Compound; Space group; Method; Result
cubic indium suboxide; Pn-3m; LDA; density of states within about 0.2 eV of the Fermi level 0.592 states/eV per atom
trigonal YAl3In2N6; P3m1; PBE; energy of formation -0.58 eV/atom